{"formula": "pristine tungsten (110) substrate", "case": "surface W atom (bonded to 10 W, and to O of the adsorbate; 0.1 Å above the adsorbate-free surface's top heavy atom) beside intact adsorbed RuCpEt(CO)2, adsorbed at a surface density of 0.88 × 10¹⁴ per cm²", "xc": "r²SCAN+rVV10", "lower end of the W–W bond-length range [Å]": 2.69, "d_max(W–W) [Å]": 3.21, "tungsten–oxygen bond distance to the adsorbate [Å]": 2.24}